Task: estimate the GGA-PBEsol result for ilmenite-type NbLiO3 in R-3 ((10-10) in-plane biaxial strain of -1.2%) (remark: doubtful).
Answer: CBM effective mass 2.47 m₀

Q: What does r²SCAN+rVV10 give for SnSrBr4 in P4/nmm (pressurized to 2 GPa)?
A: The CBM effective mass is 0.51 m₀.

Task: estimate the RPBE result for TiMg2SiO6 in R3 (-2% axial strain in the [1-100] direction).
Answer: CBM effective mass 2.09 m₀

Task: estimate the mBJ result for Al2Ga3InN6 in Cm ((001) in-plane biaxial strain of +1%).
Answer: CBM effective mass 0.26 m₀

Q: What does GGA-PBE give for Al3PAs2 in I-4m2 (remark: doubtful)?
A: The CBM effective mass is 0.33 m₀.

Q: What does GGA-PBEsol give for theta-Al2O3 ((001) in-plane biaxial strain of -3%)?
A: The CBM effective mass is 0.40 m₀.

Q: What does GGA-PBE give for a sheet of Sb2SeTe2?
A: The CBM effective mass is 0.10 m₀.

Task: estimate the revTPSS result for CaSnSe2 in R-3m.
Answer: CBM effective mass 0.21 m₀

Task: estimate the GGA-PBE result for hexagonal BN.
Answer: CBM effective mass 0.51 m₀

Task: estimate the GLLB-SC result for Bi2Na2S3Te in Cm.
Answer: CBM effective mass 0.28 m₀

Task: estimate the GGA-PBE result for ordered Sn0.5Ge2.5N4 in R-3m (+2% axial strain in the [1-100] direction).
Answer: CBM effective mass 0.14 m₀

Task: estimate the GLLB-SC result for a sheet of Sc2Se2Te (biaxial in-plane strain ε = -1.5%).
Answer: CBM effective mass 0.51 m₀

Task: estimate the GGA-PBEsol result for ScSbSeTe2 in P21/m (-4.5% (001) biaxial strain, out-of-plane dimension fixed).
Answer: CBM effective mass 0.63 m₀

Q: What does GGA-PBEsol give for MgZn2O3 in R3 (+2.4% biaxial strain in the (0001) plane)?
A: The CBM effective mass is 0.21 m₀.

Task: estimate the r²SCAN result for Zn2CdMgSi2O8 in C2 (-1.5% (010) biaxial strain, out-of-plane dimension fixed).
Answer: CBM effective mass 0.37 m₀

Task: estimate the DFT-LDA result for Ti2LaKO6 in P4/mmm (shear strain of +2.4% between the [100] and [001] directions).
Answer: CBM effective mass 0.54 m₀